First-principles data

PBE run on YLiTe₂ (R3m) finished: lowest optical phonon at the zone centre (negative if imaginary) = 23.54 cm⁻¹, mean electronic relative permittivity = 5.335, long-wavelength refractive index (mean over directions) = 2.310, birefringence (extraordinary less ordinary index) = 0.086
GLLB-SC run on ScGa2BAs4 (Pm) finished: calculated band gap = 0.6 eV